{"formula": "Y5CuS4", "sg": "#12", "xc": "HSE06", "mass per unit volume [g cm⁻³]": 4.93, "energy relative to the most stable decomposition products [meV per atom]": 18}
{"formula": "InSnTe2", "sg": "#166", "xc": "LDA", "magnetic moment [Bohr magnetons per atom]": 0.00}